Simulation summary

* AlSnO3 (P-31m), (10-10) surface, 8.6 Å film: DFT-r2SCAN E_surf 1.2 J m⁻²
* NiSbSn(0001) surface (R-3m), film thickness 14.1 Å: DFT-r2SCAN average nearest-neighbor distance ⟨dNN⟩ 2.673 Å, film thickness t from the outermost nuclear positions 12.32 Å, minimum nearest-neighbour distance 2.570 Å
* MgHgS2 (Cm), Au substituting for Mg (site 2 of 2), 1 in 8: DFT-HSE06 substitutional energy 4.3 eV
* Bi2CaNbO8 (Cmmm): r²SCAN+D3(BJ)-ATM calculated VBM–CBM gap 0.0 eV
* Au8Ga2Mg (C2/m): DFT-r2SCAN calculated VBM–CBM gap 0.0 eV
* Pt4Ag, (101) film, about 10 Å thick ({531} on the underlying cubic axes), with Ni for the outermost Pt: BEEF-vdW work function Φ 5.0 eV
* C6CrMo5 (Imm2), phosphorus dopant on a carbon site (PC) (next to 1 Cr and 5 Mo), 1 out of 12: DFT-r2SCAN density of electronic states g(E) within roughly 0.4 eV on either side of the Fermi level 0.254 states/eV per atom
* Al2BiPd9 (P4/mmm), copper dopant on a palladium site (CuPd) (site 1 of 4), 1 out of 36: DFT-PBEsol density of electronic states g(E) within roughly 0.4 eV on either side of the Fermi level 0.546 states/eV per atom
* AlO8ScTa2 (Cmmm): MACE-MPA-0 (machine-learned potential) minimum optical phonon frequency ω_min at the Γ point (imaginary modes negative) 37.46 cm^-1
* Mg4FeRh5 (P4/mmm): DFT-HSE06 density of electronic states g(E) within roughly 0.2 eV on either side of the Fermi level 0.277 states/eV per atom, spin polarisation near the Fermi level 2.80 %, maximum spin magnetic moment on a single atom 3.703 μB
* C2Cr2Hf3N3 (R3m), oxygen dopant on a nitrogen site (ON) (site 1 of 3), 1 out of 12: PBEsol+DMFT maximum long-time d-shell magnetic moment in the paramagnetic phase 1.822 μB, maximum equal-time d-shell moment 2.487 μB
* As2Ga6NPSb2 (Pm): DFT-r2SCAN cell volume per atom 22 Å^3/atom
* Cu2PdSe4 (Imma), neutral copper on the selenium site (CuSe) (next to 2 Cu and 2 Pd), 28-site supercell: DFT-r2SCAN average outward displacement of the defect's nearest neighbors 0.078 Å, maximum host-atom displacement 0.345 Å
* AlC2W (P3m1), neutral carbon on the aluminum site (CAl), supercell size: 36 atoms, reference: pure elements: MS2 (remark: doubtful: it includes the strain energy of another functional's geometry) energy of formation 3.6 eV
* NSeTi3(110) surface (Cmcm), film thickness 9.2 Å: DFT-HSE06 calculated VBM–CBM gap 0.0 eV
* Al3Cu (I4/mmm): DFT (LDA) density of electronic states g(E) within roughly 0.4 eV on either side of the Fermi level 0.365 states/eV per atom
* La2N4W(001) surface (Fddd), film thickness 6.6 Å: r²SCAN+SOC valence band maximum below the vacuum level 5.1 eV
* Ge3La7Se5Y (R3m): DFT-PBEsol density of electronic states g(E) within roughly 0.4 eV on either side of the Fermi level 0.338 states/eV per atom, formation energy referenced to the R-3m phases of La8Ge3Se5 and Y8Ge3Se5 1.666 meV atom⁻¹
* Ti4AuIn3 (P4/mmm), Sn substituting for In (site 2 of 2), 1 in 12: PET-MAD-S 1.6 (machine-learned potential) substitutional energy -0.1 eV
* Co20FeMnNi2 (Amm2): DFT-PBEsol (remark: doubtful) density of electronic states g(E) within roughly 0.4 eV on either side of the Fermi level 1.065 states/eV per atom, spin polarisation near the Fermi level -32.25 %, maximum spin magnetic moment on a single atom 2.279 μB, formation energy referenced to the Pmm2 phases of FeCo10Ni and MnCo10Ni -3.198 meV atom⁻¹
* AuSiSr (P-6m2), cadmium dopant on a gold site (CdAu), 1 out of 8: r²SCAN+SOC substitutional energy 1.1 eV
* Hf2Co2Zn (Immm), (100) surface, 8.0 Å film: DFT-HSE06 calculated VBM–CBM gap 0.0 eV
* Ge2Ni2Zr(100) surface (P4/nmm), film thickness 7.6 Å: DFT-r2SCAN E_surf 1.6 J m⁻²
* Ir3MgY3Zn2 (Amm2): DFT-PBEsol cell volume per atom 19 Å^3/atom
* Ca5Ge3 (I4/mcm), arsenic dopant on a germanium site (AsGe) (9-fold site), 1 out of 12: DFT-r2SCAN substitutional energy -1.3 eV
* Cd5Hg2ZnS8 (Cm), neutral Zn-on-Hg antisite (site 2 of 2), 48-atom cell: DFT-HSE06 calculated max. energy gap near EF 1.857 eV, calculated energy gap between occupied and unoccupied states 1.857 eV
* A15 Nb3Sn (Pm-3n), Zn substituting for Sn, 1 in 8: OFR2 (remark: doubtful: the average over energy may be far from the value at the Fermi level itself, and can even change the other way) density of electronic states g(E) within roughly 0.4 eV on either side of the Fermi level 1.196 states/eV per atom
* braggite PdPt3S4, arsenic dopant on a sulfur site (AsS), 1 out of 16: r²SCAN+SOC calculated max. energy gap near EF 0.490 eV, calculated energy gap between occupied and unoccupied states 0.000 eV
* IrSiTi (Pnma): v2-sregTM (remark: doubtful: the average over energy may be far from the value at the Fermi level itself, and can even change the other way) density of electronic states g(E) within roughly 0.4 eV on either side of the Fermi level 0.631 states/eV per atom
* CuHLiPS4 (P1): SG4 θD^el 301.5 K
* As4Ga5N (Imm2), neutral arsenic vacancy (VAs) (site 1 of 2), 30-site supercell: HISS density of electronic states g(E) within roughly 0.4 eV on either side of the Fermi level 0.116 states/eV per atom
* Au2Ni3Sn2 (R-3m), neutral nickel on the gold site (NiAu), supercell size: 28 atoms, reference: pure elements: PET-OMat-S (machine-learned potential) energy of formation 0.3 eV